Relaxed structures from a DFT study of Si2H6 adsorbed on Ni/Si-terminated NiSi(111) precovered with 1.9 (EtCp) per nm²

They can include metastable forms and reference structures, such as a clean host or a free molecule. Learned potentials proposed many of the starting structures, and made any amorphous part.

A slab (C21H33Ni56Si66), relaxed in rev-vdW-DF2 with the first 68 atoms held:
176
Lattice="12.7812 0 0 -2.3901 12.0786 0 0 0 27.5" pbc="T T F"
Si 12.391 1.375 6
Si 5.402 4.395 6
Si 11.195 7.415 6
Si 4.207 10.434 6
Ni 7.761 0.351 6.214
Ni 0.773 3.371 6.214
Ni 6.566 6.391 6.214
Ni -0.422 9.41 6.214
Si 2.795 2.331 6.349
Si 8.588 5.351 6.349
Si 1.6 8.37 6.349
Si 7.393 11.39 6.349
Si 8.068 2.721 6.425
Si 1.08 5.741 6.425
Si 6.873 8.76 6.425
Si -0.115 11.78 6.425
Ni 10.09 1.681 6.56
Ni 3.102 4.701 6.56
Ni 8.895 7.721 6.56
Ni 1.907 10.74 6.56
Si 5.46 0.657 6.774
Si 11.253 3.677 6.774
Si 4.265 6.697 6.774
Si 10.058 9.716 6.774
Ni 4.741 2.824 7.511
Ni 10.534 5.844 7.511
Ni 3.546 8.863 7.511
Ni 9.339 11.883 7.511
Ni 1.213 1.257 7.78
Ni 7.007 4.277 7.78
Ni 0.018 7.296 7.78
Ni 5.811 10.316 7.78
Si 7.483 0.404 8.517
Si 0.494 3.424 8.517
Si 6.288 6.443 8.517
Si -0.701 9.463 8.517
Ni 8.646 2.4 8.731
Ni 1.658 5.42 8.731
Ni 7.451 8.439 8.731
Ni 0.463 11.459 8.731
Si 10.668 1.36 8.866
Si 3.16 1.75 8.942
Si 3.68 4.379 8.866
Si 8.953 4.77 8.942
Si 9.473 7.399 8.866
Si 1.965 7.789 8.942
Si 2.485 10.419 8.866
Si 7.758 10.809 8.942
Ni 5.182 0.71 9.077
Ni 10.975 3.73 9.077
Ni 3.987 6.749 9.077
Ni 9.78 9.769 9.077
Si 6.345 2.706 9.291
Si -0.643 5.725 9.291
Si 5.15 8.745 9.291
Si -1.838 11.765 9.291
Ni -0.167 1.853 10.028
Ni 5.627 4.873 10.028
Ni -1.362 7.892 10.028
Ni 4.432 10.912 10.028
Ni 9.087 0.286 10.296
Ni 2.099 3.305 10.296
Ni 7.892 6.325 10.296
Ni 0.903 9.345 10.296
Si 8.368 2.453 11.033
Si 1.38 5.472 11.033
Si 7.173 8.492 11.033
Si 0.185 11.512 11.033
Ni 8.347 10.502 11.249
Ni 3.729 1.444 11.263
Ni 9.539 4.467 11.271
Ni 2.544 7.497 11.264
Si 5.738 0.372 11.408
Si 11.555 3.385 11.412
Si 4.06 3.794 11.431
Si 4.555 6.422 11.404
Si 9.829 6.835 11.429
Si 10.341 9.428 11.419
Si 2.862 9.827 11.441
Si 11.042 0.766 11.469
Ni 6.081 2.719 11.579
Ni -0.934 5.75 11.561
Ni 4.888 8.771 11.581
Ni -2.108 11.778 11.581
Si 7.258 4.738 11.726
Si 6.083 10.773 11.722
Si 1.444 1.72 11.844
Si 0.267 7.737 11.769
Ni 7.643 0.881 12.596
Ni 0.718 3.889 12.574
Ni 6.438 6.933 12.608
Ni -0.536 9.925 12.609
Ni 9.932 2.328 12.824
Ni 2.979 5.379 12.79
Ni 8.732 8.378 12.825
Ni 1.752 11.361 12.796
Si 3.486 1.33 13.634
Ni 10.277 6.412 13.628
Ni 11.587 0.438 13.697
Ni 4.642 3.366 13.656
Si 9.137 4.373 13.652
Si 2.223 7.41 13.668
Ni 3.388 9.428 13.661
Si 8.027 10.454 13.651
Ni 6.854 4.696 13.868
Si -0.545 5.35 13.937
Ni -0.101 7.587 13.94
Ni 5.678 10.739 13.853
Si 6.818 2.496 14.028
Si 11.842 2.848 13.977
Si 5.54 8.54 14.028
Si 10.659 8.679 14.011
Si -1.459 11.576 14.001
Si 3.642 11.733 14.042
Si 2.461 3.674 14.101
Si 4.846 5.699 14.057
Si 9.321 0.616 14.227
Ni 1.128 1.781 14.192
Si 8.074 6.696 14.249
Si 1.139 9.68 14.221
H 1.116 1.236 15.639
C 7.146 1.644 15.746
H 2.03 4.296 15.718
C -1.089 10.691 15.709
C 6.19 0.425 15.843
C 5.883 7.71 15.754
C 10.834 9.403 15.806
C 4.973 6.455 15.858
C 0.368 10.201 15.932
C 8.568 1.046 15.968
C 7.322 7.162 15.984
Si 1.366 2.869 16.21
H 5.202 0.679 16.259
H 3.975 6.671 16.269
H 9.849 9.577 16.269
H 1.008 10.945 16.436
H 9.237 1.742 16.501
H 6.923 2.375 16.545
H 7.974 7.892 16.492
C -1.059 8.436 16.549
H 5.632 8.436 16.549
H 7.445 10.376 16.451
H -1.365 11.394 16.521
C 4.599 11.502 16.622
H 8.98 4.887 16.655
C 5.803 5.492 16.655
C 7.097 5.88 16.75
H 2.26 8.375 16.672
C 0.209 8.903 16.676
C 5.912 11.827 16.698
H 1.023 6.205 16.938
H -1.413 7.471 16.917
H 5.407 4.553 17.05
H 11.709 4.904 16.956
H 4.17 10.573 17.007
H 2.506 2.516 17.123
H 11.075 0.272 17.232
H 11.18 2.558 17.265
C 7.001 10.972 17.277
Si -0.535 3.591 17.41
C 8.216 5.147 17.419
C 1.391 8.294 17.358
H 7.84 4.193 17.826
C 1.223 6.849 17.809
H 6.552 10.24 17.97
C 8.134 11.738 17.962
H 9.328 6.892 18.138
H 1.655 8.94 18.218
H 2.133 6.482 18.307
H 8.851 11.04 18.42
C 8.894 5.96 18.53
H 0.385 6.739 18.514
H 10.145 0.327 18.751
H -0.167 3.7 18.861
H 9.708 5.383 18.995
H 8.173 6.228 19.316

A slab (C21H33Ni56Si66), relaxed in rev-vdW-DF2 with the first 68 atoms held:
176
Lattice="12.7812 0 0 -2.3901 12.0786 0 0 0 27.5" pbc="T T F"
Si 12.391 1.375 6
Si 5.402 4.395 6
Si 11.195 7.415 6
Si 4.207 10.434 6
Ni 7.761 0.351 6.214
Ni 0.773 3.371 6.214
Ni 6.566 6.391 6.214
Ni -0.422 9.41 6.214
Si 2.795 2.331 6.349
Si 8.588 5.351 6.349
Si 1.6 8.37 6.349
Si 7.393 11.39 6.349
Si 8.068 2.721 6.425
Si 1.08 5.741 6.425
Si 6.873 8.76 6.425
Si -0.115 11.78 6.425
Ni 10.09 1.681 6.56
Ni 3.102 4.701 6.56
Ni 8.895 7.721 6.56
Ni 1.907 10.74 6.56
Si 5.46 0.657 6.774
Si 11.253 3.677 6.774
Si 4.265 6.697 6.774
Si 10.058 9.716 6.774
Ni 4.741 2.824 7.511
Ni 10.534 5.844 7.511
Ni 3.546 8.863 7.511
Ni 9.339 11.883 7.511
Ni 1.213 1.257 7.78
Ni 7.007 4.277 7.78
Ni 0.018 7.296 7.78
Ni 5.811 10.316 7.78
Si 7.483 0.404 8.517
Si 0.494 3.424 8.517
Si 6.288 6.443 8.517
Si -0.701 9.463 8.517
Ni 8.646 2.4 8.731
Ni 1.658 5.42 8.731
Ni 7.451 8.439 8.731
Ni 0.463 11.459 8.731
Si 10.668 1.36 8.866
Si 3.16 1.75 8.942
Si 3.68 4.379 8.866
Si 8.953 4.77 8.942
Si 9.473 7.399 8.866
Si 1.965 7.789 8.942
Si 2.485 10.419 8.866
Si 7.758 10.809 8.942
Ni 5.182 0.71 9.077
Ni 10.975 3.73 9.077
Ni 3.987 6.749 9.077
Ni 9.78 9.769 9.077
Si 6.345 2.706 9.291
Si -0.643 5.725 9.291
Si 5.15 8.745 9.291
Si -1.838 11.765 9.291
Ni -0.167 1.853 10.028
Ni 5.627 4.873 10.028
Ni -1.362 7.892 10.028
Ni 4.432 10.912 10.028
Ni 9.087 0.286 10.296
Ni 2.099 3.305 10.296
Ni 7.892 6.325 10.296
Ni 0.903 9.345 10.296
Si 8.368 2.453 11.033
Si 1.38 5.472 11.033
Si 7.173 8.492 11.033
Si 0.185 11.512 11.033
Ni 8.341 10.5 11.245
Ni 3.735 1.432 11.255
Ni 9.535 4.464 11.274
Ni 2.546 7.494 11.261
Si 5.73 0.356 11.422
Si 11.546 3.376 11.416
Si 4.53 6.398 11.418
Si 9.829 6.834 11.429
Si 10.339 9.437 11.42
Si 2.86 9.821 11.442
Si 11.043 0.761 11.5
Si 4.054 3.776 11.451
Ni 6.083 2.708 11.566
Ni -0.935 5.748 11.567
Ni 4.885 8.757 11.574
Ni -2.1 11.79 11.602
Si 7.253 4.731 11.728
Si 6.077 10.769 11.727
Si 1.444 1.731 11.764
Si 0.274 7.736 11.759
Ni 0.698 3.907 12.54
Ni 7.64 0.873 12.595
Ni 6.425 6.919 12.601
Ni -0.534 9.912 12.604
Ni 9.942 2.342 12.831
Ni 2.955 5.31 12.828
Ni 8.727 8.375 12.819
Ni 1.739 11.332 12.817
Ni 10.258 6.418 13.634
Si 8.015 10.452 13.645
Ni 11.599 0.426 13.732
Si 3.402 1.275 13.661
Ni 4.623 3.334 13.661
Si 9.132 4.373 13.657
Si 2.212 7.362 13.668
Ni 3.38 9.398 13.653
Ni 1.071 1.728 13.947
Ni 6.845 4.683 13.872
Si -0.595 5.306 13.947
Ni -0.134 7.545 13.911
Ni 5.677 10.733 13.863
Si 6.791 2.479 14.027
Si 11.88 2.813 14.026
Si 5.536 8.532 14.019
Si 10.656 8.696 14.008
Si -1.364 11.589 14.036
Si 3.635 11.709 14.038
Si 2.414 3.511 14.122
Si 4.825 5.676 14.05
Si 9.329 0.625 14.221
Si 8.06 6.693 14.244
Si 1.131 9.604 14.231
C 7.139 1.63 15.741
C 5.87 7.697 15.744
C -1.049 10.687 15.728
C 6.203 0.393 15.836
C 4.966 6.439 15.845
C 10.788 9.457 15.802
C 8.572 1.061 15.959
C 7.311 7.157 15.98
C 0.373 10.093 15.957
H 9.794 9.697 16.21
H 5.22 0.626 16.276
H 2.037 4.816 16.274
H 3.969 6.652 16.26
H 9.231 1.768 16.489
H 6.903 2.356 16.541
H 7.959 7.89 16.488
H 5.612 8.423 16.538
H 7.575 10.488 16.461
H 1.044 10.797 16.476
H -1.282 11.402 16.54
C 5.798 5.478 16.642
H 1.969 7.783 16.641
C -1.198 8.456 16.588
C 4.641 11.474 16.592
C 7.087 5.876 16.747
C 0.106 8.808 16.702
C 5.945 11.835 16.681
H 9.038 5.011 16.767
H 5.404 4.54 17.041
H 11.162 7.522 16.967
H 4.236 10.532 16.97
H 11.608 2.825 17.063
C 7.055 11.026 17.282
H 11.026 0.45 17.367
C 1.188 8.038 17.386
C 8.195 5.178 17.468
H 11.52 5.218 17.454
H 2.416 2.826 17.628
Si 1.724 4.15 17.584
H 7.853 4.184 17.801
H 0.776 7.084 17.752
Si -0.598 3.945 17.864
H 6.622 10.246 17.931
C 8.099 11.846 18.045
H 2.295 9.745 18.198
H 9.104 6.96 18.367
C 1.847 8.801 18.543
H 8.846 11.185 18.509
H 2.28 5.011 18.679
C 8.701 5.983 18.676
H 10.025 0.371 18.841
H 2.645 8.197 19
H 9.502 5.444 19.201
H 11.881 3.703 19.312
H 1.111 9.045 19.323
H 7.884 6.166 19.389

A slab (C21H33Ni56Si66), relaxed in rev-vdW-DF2 with the first 68 atoms held:
176
Lattice="12.7812 0 0 -2.3901 12.0786 0 0 0 27.5" pbc="T T F"
Si 12.391 1.375 6
Si 5.402 4.395 6
Si 11.195 7.415 6
Si 4.207 10.434 6
Ni 7.761 0.351 6.214
Ni 0.773 3.371 6.214
Ni 6.566 6.391 6.214
Ni -0.422 9.41 6.214
Si 2.795 2.331 6.349
Si 8.588 5.351 6.349
Si 1.6 8.37 6.349
Si 7.393 11.39 6.349
Si 8.068 2.721 6.425
Si 1.08 5.741 6.425
Si 6.873 8.76 6.425
Si -0.115 11.78 6.425
Ni 10.09 1.681 6.56
Ni 3.102 4.701 6.56
Ni 8.895 7.721 6.56
Ni 1.907 10.74 6.56
Si 5.46 0.657 6.774
Si 11.253 3.677 6.774
Si 4.265 6.697 6.774
Si 10.058 9.716 6.774
Ni 4.741 2.824 7.511
Ni 10.534 5.844 7.511
Ni 3.546 8.863 7.511
Ni 9.339 11.883 7.511
Ni 1.213 1.257 7.78
Ni 7.007 4.277 7.78
Ni 0.018 7.296 7.78
Ni 5.811 10.316 7.78
Si 7.483 0.404 8.517
Si 0.494 3.424 8.517
Si 6.288 6.443 8.517
Si -0.701 9.463 8.517
Ni 8.646 2.4 8.731
Ni 1.658 5.42 8.731
Ni 7.451 8.439 8.731
Ni 0.463 11.459 8.731
Si 10.668 1.36 8.866
Si 3.16 1.75 8.942
Si 3.68 4.379 8.866
Si 8.953 4.77 8.942
Si 9.473 7.399 8.866
Si 1.965 7.789 8.942
Si 2.485 10.419 8.866
Si 7.758 10.809 8.942
Ni 5.182 0.71 9.077
Ni 10.975 3.73 9.077
Ni 3.987 6.749 9.077
Ni 9.78 9.769 9.077
Si 6.345 2.706 9.291
Si -0.643 5.725 9.291
Si 5.15 8.745 9.291
Si -1.838 11.765 9.291
Ni -0.167 1.853 10.028
Ni 5.627 4.873 10.028
Ni -1.362 7.892 10.028
Ni 4.432 10.912 10.028
Ni 9.087 0.286 10.296
Ni 2.099 3.305 10.296
Ni 7.892 6.325 10.296
Ni 0.903 9.345 10.296
Si 8.368 2.453 11.033
Si 1.38 5.472 11.033
Si 7.173 8.492 11.033
Si 0.185 11.512 11.033
Ni 8.346 10.503 11.247
Ni 3.727 1.444 11.273
Ni 9.538 4.467 11.267
Ni 2.546 7.496 11.262
Si 5.733 0.367 11.416
Si 11.558 3.39 11.407
Si 4.061 3.794 11.426
Si 4.557 6.422 11.404
Si 9.83 6.834 11.43
Si 10.342 9.429 11.418
Si 2.861 9.827 11.447
Si 11.044 0.765 11.469
Ni 6.081 2.716 11.576
Ni -0.929 5.752 11.57
Ni 4.888 8.771 11.58
Ni -2.106 11.778 11.583
Si 7.257 4.737 11.727
Si 6.083 10.772 11.723
Si 1.442 1.723 11.848
Si 0.27 7.739 11.755
Ni 7.643 0.879 12.595
Ni 0.718 3.892 12.58
Ni 6.438 6.934 12.609
Ni -0.533 9.922 12.605
Ni 9.934 2.331 12.817
Ni 2.98 5.376 12.788
Ni 8.731 8.38 12.819
Ni 1.748 11.351 12.814
Si 3.483 1.326 13.647
Ni 4.644 3.364 13.646
Si 9.14 4.376 13.647
Ni 10.275 6.417 13.632
Si 8.027 10.457 13.648
Ni 11.596 0.438 13.696
Si 2.218 7.402 13.666
Ni 3.389 9.422 13.665
Ni 6.858 4.697 13.871
Ni -0.116 7.577 13.914
Ni 5.684 10.741 13.858
Si 6.811 2.495 14.021
Si 11.84 2.849 13.962
Si -0.556 5.344 13.958
Si 5.542 8.542 14.033
Si 10.655 8.687 14.006
Si -1.426 11.583 13.997
Si 2.469 3.674 14.106
Si 4.848 5.699 14.052
Si 3.646 11.724 14.051
Si 9.326 0.625 14.221
Ni 1.121 1.786 14.203
Si 8.077 6.702 14.246
Si 1.135 9.644 14.229
H 1.03 1.252 15.655
C 7.147 1.653 15.74
H 2.119 4.279 15.72
C -1.08 10.69 15.707
C 6.213 0.417 15.849
C 5.888 7.707 15.757
C 10.792 9.438 15.797
C 4.983 6.449 15.856
C 0.357 10.139 15.944
C 8.579 1.085 15.959
C 7.33 7.163 15.984
Si 1.412 2.858 16.215
H 9.797 9.656 16.217
H 5.227 0.655 16.281
H 3.987 6.658 16.277
H 9.242 1.799 16.474
H 6.914 2.384 16.535
H 7.981 7.891 16.496
H 7.521 10.453 16.479
H 1.009 10.865 16.458
H -1.332 11.401 16.519
H 9.019 4.928 16.646
C 5.819 5.48 16.639
H 2.044 7.922 16.631
H 5.636 8.431 16.554
C -1.163 8.456 16.574
C 4.649 11.511 16.624
C 7.112 5.873 16.738
C 0.13 8.848 16.691
C 5.954 11.871 16.703
H 11.226 7.507 16.948
H 5.427 4.536 17.025
H 4.245 10.573 17.014
H 2.555 2.465 17.106
H 11.105 3.03 17.058
H 11.091 0.425 17.181
H -0.57 5.19 17.241
C 7.071 11.061 17.293
Si -0.41 3.721 17.443
C 8.235 5.142 17.402
C 1.242 8.117 17.373
H 0.882 7.134 17.715
H 7.874 4.166 17.769
C 8.188 11.886 17.937
H 6.653 10.339 18.015
H 9.272 6.894 18.212
H 2.239 9.873 18.224
H 8.941 11.228 18.395
C 1.846 8.898 18.549
C 8.869 5.93 18.557
H 10.19 0.479 18.719
H -0.149 3.47 18.899
H 9.698 5.364 19.007
H 2.677 8.336 19.002
H 8.129 6.137 19.343
H 1.091 9.083 19.327

A slab (C21H33Ni56Si66), relaxed in rev-vdW-DF2 with the first 68 atoms held:
176
Lattice="12.7812 0 0 -2.3901 12.0786 0 0 0 27.5" pbc="T T F"
Si 12.391 1.375 6
Si 5.402 4.395 6
Si 11.195 7.415 6
Si 4.207 10.434 6
Ni 7.761 0.351 6.214
Ni 0.773 3.371 6.214
Ni 6.566 6.391 6.214
Ni -0.422 9.41 6.214
Si 2.795 2.331 6.349
Si 8.588 5.351 6.349
Si 1.6 8.37 6.349
Si 7.393 11.39 6.349
Si 8.068 2.721 6.425
Si 1.08 5.741 6.425
Si 6.873 8.76 6.425
Si -0.115 11.78 6.425
Ni 10.09 1.681 6.56
Ni 3.102 4.701 6.56
Ni 8.895 7.721 6.56
Ni 1.907 10.74 6.56
Si 5.46 0.657 6.774
Si 11.253 3.677 6.774
Si 4.265 6.697 6.774
Si 10.058 9.716 6.774
Ni 4.741 2.824 7.511
Ni 10.534 5.844 7.511
Ni 3.546 8.863 7.511
Ni 9.339 11.883 7.511
Ni 1.213 1.257 7.78
Ni 7.007 4.277 7.78
Ni 0.018 7.296 7.78
Ni 5.811 10.316 7.78
Si 7.483 0.404 8.517
Si 0.494 3.424 8.517
Si 6.288 6.443 8.517
Si -0.701 9.463 8.517
Ni 8.646 2.4 8.731
Ni 1.658 5.42 8.731
Ni 7.451 8.439 8.731
Ni 0.463 11.459 8.731
Si 10.668 1.36 8.866
Si 3.16 1.75 8.942
Si 3.68 4.379 8.866
Si 8.953 4.77 8.942
Si 9.473 7.399 8.866
Si 1.965 7.789 8.942
Si 2.485 10.419 8.866
Si 7.758 10.809 8.942
Ni 5.182 0.71 9.077
Ni 10.975 3.73 9.077
Ni 3.987 6.749 9.077
Ni 9.78 9.769 9.077
Si 6.345 2.706 9.291
Si -0.643 5.725 9.291
Si 5.15 8.745 9.291
Si -1.838 11.765 9.291
Ni -0.167 1.853 10.028
Ni 5.627 4.873 10.028
Ni -1.362 7.892 10.028
Ni 4.432 10.912 10.028
Ni 9.087 0.286 10.296
Ni 2.099 3.305 10.296
Ni 7.892 6.325 10.296
Ni 0.903 9.345 10.296
Si 8.368 2.453 11.033
Si 1.38 5.472 11.033
Si 7.173 8.492 11.033
Si 0.185 11.512 11.033
Ni 3.733 1.442 11.253
Ni 9.54 4.469 11.271
Ni 2.545 7.497 11.264
Ni 8.342 10.505 11.252
Si 5.743 0.374 11.404
Si 11.56 3.39 11.41
Si 4.059 3.794 11.431
Si 4.556 6.422 11.403
Si 9.829 6.837 11.429
Si 10.339 9.431 11.416
Si 2.863 9.826 11.437
Si 11.043 0.767 11.468
Ni 6.08 2.721 11.58
Ni -0.932 5.753 11.562
Ni 4.888 8.768 11.576
Ni -2.108 11.78 11.581
Si 7.259 4.738 11.726
Si 6.078 10.776 11.747
Si 1.449 1.719 11.842
Si 0.269 7.738 11.767
Ni 7.646 0.884 12.605
Ni 0.721 3.891 12.57
Ni 6.439 6.936 12.607
Ni -0.536 9.924 12.608
Ni 9.942 2.341 12.815
Ni 2.981 5.381 12.791
Ni 8.731 8.381 12.822
Ni 1.751 11.356 12.792
Si 3.501 1.334 13.622
Ni 10.277 6.413 13.628
Ni 11.594 0.444 13.699
Ni 4.641 3.376 13.658
Si 9.137 4.375 13.652
Si 2.224 7.411 13.667
Ni 3.392 9.431 13.655
Si 8.036 10.463 13.652
Ni 6.856 4.7 13.869
Si -0.547 5.346 13.941
Ni -0.104 7.584 13.936
Ni 5.7 10.757 13.901
Si 6.801 2.501 14.031
Si 11.855 2.847 13.983
Si 5.546 8.55 14.022
Si 10.657 8.681 14.004
Si -1.459 11.57 14.004
Si 3.645 11.739 14.015
Si 2.458 3.676 14.096
Si 4.848 5.705 14.057
Si 9.334 0.659 14.232
Ni 1.143 1.774 14.186
Si 8.075 6.701 14.248
Si 1.139 9.673 14.22
H 1.194 1.206 15.619
C 7.133 1.648 15.746
H 1.995 4.296 15.732
C 5.882 7.716 15.749
C -1.089 10.681 15.712
C 6.212 0.396 15.816
C 10.823 9.401 15.801
C 4.974 6.462 15.855
C 0.365 10.176 15.936
C 8.571 1.098 15.969
C 7.322 7.171 15.983
Si 1.405 2.844 16.212
H 5.234 0.603 16.278
H 3.975 6.677 16.266
H 9.836 9.58 16.258
H 9.221 1.8 16.516
H 6.878 2.365 16.547
H 7.973 7.905 16.486
C -1.084 8.423 16.541
H 5.628 8.442 16.544
H 1.007 10.911 16.452
H -1.359 11.384 16.525
C 4.668 11.457 16.527
C 5.963 11.847 16.648
H 8.982 4.903 16.662
C 5.804 5.502 16.656
H 2.222 8.272 16.651
C 0.19 8.873 16.668
H 7.967 11.121 16.666
C 7.098 5.891 16.752
H 0.883 6.157 16.942
H -1.448 7.46 16.902
H 4.275 10.497 16.872
H 11.573 4.632 17.003
H 2.574 2.502 17.092
H 5.408 4.563 17.052
C 1.357 8.228 17.345
C 7.075 11.109 17.324
H 11.348 2.237 17.377
C 8.217 5.16 17.423
Si -0.504 3.405 17.47
H 6.794 10.052 17.465
H 7.842 4.206 17.829
C 1.134 6.793 17.806
H 9.315 6.912 18.147
H 1.652 8.869 18.199
H 2.038 6.386 18.282
C 8.89 5.974 18.537
H 0.309 6.724 18.531
H 10.125 0.703 18.575
C 7.45 11.725 18.681
H -0.115 3.593 18.906
H 9.71 5.403 18.997
H 8.302 11.19 19.127
H 8.168 6.234 19.325
H 6.603 11.671 19.38

A slab (C21H33Ni56Si66), relaxed in rev-vdW-DF2 with the first 68 atoms held:
176
Lattice="12.7812 0 0 -2.3901 12.0786 0 0 0 27.5" pbc="T T F"
Si 12.391 1.375 6
Si 5.402 4.395 6
Si 11.195 7.415 6
Si 4.207 10.434 6
Ni 7.761 0.351 6.214
Ni 0.773 3.371 6.214
Ni 6.566 6.391 6.214
Ni -0.422 9.41 6.214
Si 2.795 2.331 6.349
Si 8.588 5.351 6.349
Si 1.6 8.37 6.349
Si 7.393 11.39 6.349
Si 8.068 2.721 6.425
Si 1.08 5.741 6.425
Si 6.873 8.76 6.425
Si -0.115 11.78 6.425
Ni 10.09 1.681 6.56
Ni 3.102 4.701 6.56
Ni 8.895 7.721 6.56
Ni 1.907 10.74 6.56
Si 5.46 0.657 6.774
Si 11.253 3.677 6.774
Si 4.265 6.697 6.774
Si 10.058 9.716 6.774
Ni 4.741 2.824 7.511
Ni 10.534 5.844 7.511
Ni 3.546 8.863 7.511
Ni 9.339 11.883 7.511
Ni 1.213 1.257 7.78
Ni 7.007 4.277 7.78
Ni 0.018 7.296 7.78
Ni 5.811 10.316 7.78
Si 7.483 0.404 8.517
Si 0.494 3.424 8.517
Si 6.288 6.443 8.517
Si -0.701 9.463 8.517
Ni 8.646 2.4 8.731
Ni 1.658 5.42 8.731
Ni 7.451 8.439 8.731
Ni 0.463 11.459 8.731
Si 10.668 1.36 8.866
Si 3.16 1.75 8.942
Si 3.68 4.379 8.866
Si 8.953 4.77 8.942
Si 9.473 7.399 8.866
Si 1.965 7.789 8.942
Si 2.485 10.419 8.866
Si 7.758 10.809 8.942
Ni 5.182 0.71 9.077
Ni 10.975 3.73 9.077
Ni 3.987 6.749 9.077
Ni 9.78 9.769 9.077
Si 6.345 2.706 9.291
Si -0.643 5.725 9.291
Si 5.15 8.745 9.291
Si -1.838 11.765 9.291
Ni -0.167 1.853 10.028
Ni 5.627 4.873 10.028
Ni -1.362 7.892 10.028
Ni 4.432 10.912 10.028
Ni 9.087 0.286 10.296
Ni 2.099 3.305 10.296
Ni 7.892 6.325 10.296
Ni 0.903 9.345 10.296
Si 8.368 2.453 11.033
Si 1.38 5.472 11.033
Si 7.173 8.492 11.033
Si 0.185 11.512 11.033
Ni 3.735 1.427 11.235
Ni 8.343 10.503 11.244
Ni 9.538 4.466 11.273
Ni 2.54 7.494 11.265
Si 5.739 0.367 11.41
Si 11.547 3.373 11.416
Si 4.525 6.398 11.42
Si 9.832 6.837 11.413
Si 10.349 9.45 11.405
Si 2.861 9.825 11.438
Si 11.046 0.76 11.507
Si 4.044 3.771 11.47
Ni 6.082 2.715 11.565
Ni -0.937 5.741 11.553
Ni 4.886 8.759 11.572
Ni -2.095 11.798 11.604
Si 7.253 4.73 11.729
Si 6.077 10.77 11.727
Si 1.449 1.737 11.775
Si 0.266 7.736 11.805
Ni 0.704 3.904 12.537
Ni 7.64 0.88 12.597
Ni 6.424 6.921 12.601
Ni -0.529 9.926 12.615
Ni 9.947 2.341 12.833
Ni 2.951 5.308 12.847
Ni 8.726 8.376 12.799
Ni 1.751 11.367 12.797
Si 3.412 1.315 13.641
Ni 10.273 6.417 13.605
Ni 3.401 9.411 13.647
Si 8.021 10.453 13.646
Ni 11.604 0.426 13.746
Ni 4.618 3.357 13.676
Si 9.137 4.375 13.651
Si 2.229 7.382 13.661
Ni 6.852 4.691 13.875
Si -0.561 5.328 13.915
Ni 5.681 10.736 13.862
Ni 1.079 1.726 13.956
Si 6.775 2.485 14.03
Si 11.886 2.821 14.03
Ni -0.11 7.584 14.002
Si 5.55 8.533 14.028
Si 10.652 8.711 13.954
Si 3.64 11.722 14.035
Si 4.829 5.688 14.056
Si -1.37 11.584 14.079
Si 9.328 0.628 14.222
Si 2.393 3.542 14.22
Si 8.078 6.699 14.224
Si 1.171 9.667 14.207
C 7.133 1.634 15.743
C 6.195 0.399 15.837
C 5.904 7.694 15.751
C 10.845 9.367 15.764
C -1.026 10.628 15.753
C 5.01 6.43 15.857
C 0.417 10.074 15.944
C 8.564 1.06 15.959
C 7.352 7.163 15.966
H 5.209 0.633 16.268
H 4.02 6.626 16.298
H 9.883 9.524 16.278
C -1.067 8.286 16.357
H 7.528 10.443 16.446
H 9.226 1.764 16.491
H 6.901 2.358 16.545
H 8.002 7.896 16.472
H 5.652 8.417 16.549
C 0.225 8.694 16.518
H 1.067 10.733 16.543
H 9.043 4.886 16.579
C 5.866 5.46 16.619
H 0.947 5.935 16.57
H 2.265 8.103 16.559
H -1.281 11.304 16.59
C 4.627 11.48 16.597
C 7.155 5.866 16.712
H 11.324 7.314 16.665
C 5.934 11.832 16.679
H 2.825 1.102 16.955
H 5.485 4.512 17.006
H 4.215 10.541 16.979
H -0.264 3.273 17.243
C 1.358 7.981 17.185
H 11.037 0.413 17.259
H 3.468 3.418 17.299
C 7.044 11.014 17.268
C 8.291 5.136 17.357
C 1.124 6.507 17.496
H 7.928 4.178 17.764
Si 2.742 2.258 17.898
H 2 6.072 18.002
H 6.616 10.261 17.95
C 8.127 11.833 17.972
H 9.392 6.89 18.073
H 1.587 8.537 18.116
H 0.254 6.365 18.154
Si 0.524 2.809 18.425
H 8.883 11.173 18.423
C 8.987 5.943 18.462
H 10.096 0.383 18.772
H 9.824 5.372 18.89
H -0.145 1.611 19.016
H 3.439 1.873 19.169
H 8.286 6.187 19.274
H 0.523 3.887 19.461
